Computed values

With DFT (PBEsol), we obtain for the (110) orthorhombic Bi1 Cu3 Se4 surface (space group Pmn2_1) (10.4 Å thick film) a WF of 4.9 eV. Calculations on a neutral Co vacancy in monoclinic Co1 Fe3 Pd4 (space group C2/m) (32-atom supercell) with DFT (PBEsol) yield a N(E) within ~0.4 eV of E_F of 0.825 states/eV per atom, a spin polarisation in the vicinity of the Fermi level of -57.69 %, a total magnetization of the cell of 46.26 μB and a largest atomic spin magnetic moment of 3.054 μB. With hybrid DFT (HSE06), we obtain for F substituting for Cl (site 2 of 2) in Na2AgPbCl6 (space group R3) (1 in 24) (remark: doubtful: the cells may differ in a second way, such as a distortion that only some of them made, so their differences needn't come from the stated change) a N(E) within ~0.4 eV of E_F of 0.167 states/eV per atom. Calculations on the (10-10) hexagonal Al3 Ge2 Mg3 Pt1 surface (space group P-62m) (11.7 Å thick film) with DFT-LDA (remark: doubtful) yield a WF of 4.0 eV. Calculations on monoclinic Bi2 Ir2 S1 Te1 (space group P2_1) with MS2 (remark: doubtful: it includes the strain energy of another functional's geometry) yield a formation energy of -0.2 eV atom⁻¹. Calculations on Heusler NbCo2Al (space group Fm-3m) with PBEsol+DMFT yield a largest persistent d-electron local moment in the paramagnet of 0.575 μB and a largest instantaneous d-shell magnetic moment of 1.709 μB. With DFT (r2SCAN), we obtain for a Ga substitutional on Ta in trigonal tantalum diboride (space group P-3m1) (substituted fraction x = 1/18) a substitution energy E_sub of 4.1 eV. With HSE06@PBE, we obtain for monoclinic Cd6 S5 Se1 (space group Cm) a calculated largest energy gap near the Fermi level of 1.928 eV and a calculated E_LUMO − E_HOMO of 1.928 eV. Calculations on orthorhombic Mo3 Nb1 (space group Immm) with r²SCAN+SOC yield a volume per atom of 16 Å³/atom. With vdW-DF-cx, we obtain for Sc3As2S (space group C2/c) a calculated bandgap energy of 0.0 eV. Calculations on monoclinic Ge2 Ir1 Pt1 (space group P2_1/m) with DFT (r2SCAN) yield a minimum atomic pair distance r_min of 2.443 Å. With PBEsol+D3, we obtain for a neutral S vacancy (4-fold site) in orthorhombic Cs1 P1 S3 (space group Immm) (40-atom supercell) a calculated largest energy gap near the Fermi level of 1.909 eV and a calculated E_LUMO − E_HOMO of 1.909 eV. Calculations on a neutral Se vacancy (site 2 of 2) in rhombohedral P1 S3 Se4 Y8 (space group R-3m) (32-atom supercell) with hybrid DFT (HSE06) yield a N(E) within ~0.4 eV of E_F of 0.322 states/eV per atom. With hybrid DFT (HSE06), we obtain for cubic As1 Na1 Sr1 (space group F-43m) an electron effective mass m* of 0.19 m0. Calculations on rhombohedral Ag1 Mg4 Pd2 Rh1 (space group R-3m) with DFT (PBEsol) yield a N(E) within ~0.4 eV of E_F of 0.399 states/eV per atom. With r²SCAN+rVV10, we obtain for the (10-10) hexagonal Ru5 W1 surface (space group P-62m) (4.1 Å thick film) a WF of 4.6 eV.